First-principles data

GaSb [I-4m2] by PBE => formation energy from the elements 0.0 eV per atom; vs experiment: GaSb (F-43m): formation enthalpy -41.8 kJ/mol (298 K)
ceria (CeO₂) [#225] by PBEsol => theoretical electronic band gap 2.0 eV; vs experiment: band gap 3.2 eV (bulk)
monoclinic ordered W₀.₂₅Mo₀.₇₅O₃ [#6], N_O (site 10 of 12), x_N = 8.33% by revPBE => total magnetization of the cell 1 μ_B, largest atomic spin magnetic moment 0.298 μ_B
W [Im-3m], (111) surface, 15.6 Å film by AM05 => electronic DOS g(EF) 0.426 states/eV per atom